Simulation summary

* TaVMo2Mn2Ge2 (P-4m2), 1 + 1 superlattice: PET-OMat-S (machine-learned potential) volume per atom 14.4 Å3/atom
* Ti4Ga2GeC (P-3m1), 1 + 1 superlattice: SevenNet-0 (machine-learned potential) elastic Debye temperature θD 362.7 K
* Hf4Os2Al3In3 (P-3m1), 2 + 2 superlattice: DFT-HSE06 formation energy per atom -0.32 eV per atom
* Hf4Pd (I4/mmm): PET-OMat-S (machine-learned potential) volume per atom 20.7 Å3/atom